Calculated properties

## Pb₄Sn₃Te₇ in #160
SevenNet-0 (machine-learned potential) results
formation energy: -0.39 eV per atom

## In₄AlN₃P₂ in #8
DFT (r2SCAN) results
formation energy: -0.28 eV per atom

## MgLa₂CoAg in #123
hybrid DFT (HSE06) results
remark: doubtful: it includes the strain energy of another functional's geometry
formation energy: -0.03 eV per atom

## BaSrZn₆In in #164, 0% unlike-species pairs, P3̄m1 ordering
hybrid DFT (HSE06) results
remark: doubtful: it includes the strain energy of another functional's geometry
formation energy: -0.20 eV per atom

## Sc₂TaNbN₄O₂ in #6
RPA@r²SCAN results
formation energy: -1.88 eV per atom

## Ca2SnGeO6 in I4/m
hybrid DFT (HSE06) results
formation energy: -2.31 eV per atom

## Au4CuIn in F-43m
DFT (PBEsol) results
formation energy: 0.13 eV per atom

## Cd₃BeTe₄ in #160
OFR2 results
remark: doubtful: it includes the strain energy of another functional's geometry
formation energy: -0.40 eV per atom

## A15 Ta₃Sn
r²SCAN-L results
formation energy: -0.02 eV per atom

## AuAgCu₂In in #160
OFR2 results
formation energy: 0.12 eV per atom

## CaLaFe₄Si₄ in #123
DFT (PBEsol) results
formation energy: -0.59 eV per atom

## Hf3VFe4 in P4/mmm
DFT (PBEsol) results
formation energy: -0.28 eV per atom

## MnCoPtAl in #216
DFT (PBEsol) results
formation energy: -0.52 eV per atom

## TaNb₂MoC₄ in #1, P1 ordering
r²SCAN+SOC results
remark: doubtful: it includes the strain energy of another functional's geometry
formation energy: -0.53 eV per atom

## GePb₄C₄Sn in #82
PET-OMat-S (machine-learned potential) results
formation energy: 1.16 eV per atom

## Hf4Co2Cu in R-3m
MACE-MPA-0 (machine-learned potential) results
formation energy: -0.20 eV per atom

## LaZnAl₂Ga in #107
optB86b-vdW results
remark: doubtful: it includes the strain energy of another functional's geometry
formation energy: -0.52 eV per atom

## Au2MgSiSeTe3 in P1
vdW-DF-cx results
remark: doubtful: it includes the strain energy of another functional's geometry
formation energy: -0.09 eV per atom

## CoC₄N₂H₄Br₂ in #65
SCAN+rVV10 results
formation energy: -0.24 eV per atom

## Ta₆Te in #15
SevenNet-l3i5 (machine-learned potential) results
formation energy: 0.00 eV per atom

## SrY₂S₃ in #164, P3̄m1 configuration 1 prior to optimization
DFT (PBEsol) results
formation energy: -2.14 eV per atom

## CePd₂Zn₃ in #191
DFT (r2SCAN) results
remark: doubtful
formation energy: -0.60 eV per atom

## Zr₈CoNiGa₂ in #89
DFT (PBEsol) results
formation energy: -0.39 eV per atom

## Al₅GaPAs₂Sb₃ in #8
DFT (LDA) results
remark: doubtful: it includes the strain energy of another functional's geometry
formation energy: -0.28 eV per atom